## HfTiCl8 (P2)
vdW-DF-cx results
remark: doubtful: it includes the strain energy of another functional's geometry
energy of mixing from HfCl4 and TiCl4 in the P2/c structure: 0.961 meV/atom